{"compound": "La3NOS2", "space_group": "C2/m", "system": "(110) surface, 7.8 Å film", "method": "PBEsol", "surface energy [J/m²]": 1.09}
{"compound": "YScPd4Sn2(11-20) surface", "space_group": "R-3m", "system": "6.9 Å film", "method": "HSE06", "remark": "doubtful: it includes the strain energy of another functional's geometry", "surface energy [J/m²]": 1.18}
{"compound": "Au3Sn2(010) surface", "space_group": "Fdd2", "system": "3.5 Å film", "method": "TM", "remark": "doubtful: it includes the strain energy of another functional's geometry", "surface energy [J/m²]": 0.88}
{"compound": "TiV2NiSi2", "space_group": "R-3m", "system": "(11-20) surface, 3.7 Å film", "method": "r2SCAN+rVV10", "remark": "doubtful: it includes the strain energy of another functional's geometry", "surface energy [J/m²]": 1.78}
{"compound": "Rh3CuZn2(010) surface", "space_group": "Cmmm", "system": "18.9 Å film", "method": "HSE06", "remark": "doubtful: it includes the strain energy of another functional's geometry", "surface energy [J/m²]": 1.70}
{"compound": "Hg2SSe(110) surface", "space_group": "I-42d", "system": "12.7 Å film", "method": "LDA", "remark": "doubtful: it includes the strain energy of another functional's geometry", "surface energy [J/m²]": 0.33}
{"compound": "LaTaSi3(11-20) surface", "space_group": "P63/mmc", "system": "6.2 Å film", "method": "r²SCAN", "surface energy [J/m²]": 1.66}
{"compound": "Au8CuGe2(010) surface", "space_group": "C2/m", "system": "5.3 Å film", "method": "LDA", "remark": "doubtful: it includes the strain energy of another functional's geometry", "surface energy [J/m²]": 1.41}
{"compound": "Ta2Ru3Al", "space_group": "P4/mmm", "system": "(101) surface, 11.8 Å film", "method": "BEEF-vdW", "remark": "doubtful: it includes the strain energy of another functional's geometry", "surface energy [J/m²]": 2.96}
{"compound": "PdNi5(10-10) surface", "space_group": "P-62m", "system": "11.3 Å film", "method": "HSE06", "remark": "doubtful: it includes the strain energy of another functional's geometry", "surface energy [J/m²]": 1.50}
{"compound": "tin(II) sulfide (SnS)", "space_group": "I4/m", "system": "(100) facet, 5.5 Å film", "method": "PBEsol", "surface energy [J/m²]": 0.11}
{"compound": "Ti5PtZn2", "space_group": "I4/mmm", "system": "(100) surface, 3.8 Å film", "method": "MACE-MPA-0 (machine-learned potential)", "surface energy [J/m²]": 1.54}